Calculated properties

1. SnPbSi4Ge6 [Cm], (010) surface, 18.3 Å film: DFT-PBEsol mean distance to the nearest neighbour 2.452 Å, distance between the film's outermost nuclei 17.59 Å, shortest distance between two atoms 2.379 Å
2. CsNaAu2 [#123], (110) face, d_slab = 8.3 Å: DFT-PBE mean distance to the nearest neighbour 3.165 Å, distance between the film's outermost nuclei 6.359 Å, shortest distance between two atoms 2.944 Å
3. Ga6Te3SeS2, 2D slab: DFT-PBE mean distance to the nearest neighbour 2.512 Å, height between the outermost atoms 4.961 Å, lattice constant a 6.798 Å, mean distance from Se to its 3 nearest neighbours 2.565 Å, mean distance from S to its 3 nearest neighbours 2.443 Å
4. CoNiBr4 [C2/m], sheet, 1 layer: rev-vdW-DF2 mean distance to the nearest neighbour 2.536 Å, height between the outermost atoms 2.897 Å, lattice constant a 3.605 Å, lattice constant b 6.356 Å
5. Heusler Ni2MnSn [#225], (110) face, d_slab = 6.3 Å: DFT-PBEsol mean distance to the nearest neighbour 2.515 Å, distance between the film's outermost nuclei 4.629 Å, shortest distance between two atoms 2.456 Å
6. LuNi4P2 [P42/mnm], (001) surface, 5.3 Å film: DFT-PBEsol mean distance to the nearest neighbour 2.279 Å, distance between the film's outermost nuclei 3.692 Å, shortest distance between two atoms 2.186 Å
7. CdMnTe2 [P3m1], (11-20) surface, 4.5 Å film: DFT-PBEsol (remark: not the ground state) mean distance to the nearest neighbour 2.672 Å, distance between the film's outermost nuclei 2.848 Å, shortest distance between two atoms 2.647 Å
8. Pb3SSe2 [#71], (001) face, d_slab = 6.4 Å: DFT-r2SCAN mean distance to the nearest neighbour 2.965 Å, distance between the film's outermost nuclei 4.216 Å, shortest distance between two atoms 2.912 Å
9. NiAuSn2 [#164], (11-20) face, d_slab = 4.2 Å: DFT-PBE mean distance to the nearest neighbour 2.586 Å, distance between the film's outermost nuclei 2.903 Å, shortest distance between two atoms 2.556 Å
10. vacancy-ordered double perovskite cesium tellurium chloride, (111) face, d_slab = 18.1 Å: DFT-r2SCAN mean distance to the nearest neighbour 2.808 Å, distance between the film's outermost nuclei 15.14 Å, shortest distance between two atoms 2.547 Å
11. GaAlSb2 [#160], (11-20) face, d_slab = 10.9 Å: DFT-PBEsol mean distance to the nearest neighbour 2.644 Å, distance between the film's outermost nuclei 9.265 Å, shortest distance between two atoms 2.621 Å
12. InGaAlAs3 [#44], (100) face, d_slab = 6.2 Å: DFT-PBEsol mean distance to the nearest neighbour 2.494 Å, distance between the film's outermost nuclei 4.729 Å, shortest distance between two atoms 2.455 Å